Computed values

Formula  Case  Theory  Remark  Molecular ΔE$_{ads}$ (negative for binding) [eV]
(111)-oriented TiN terminated by a full monolayer of fluorine instead of the next plane of nitrogen  H2 adsorbed, cell footprint 0.93 nm²  optB88-vdW//r²SCAN+rVV10  not checked against measurements  -0.07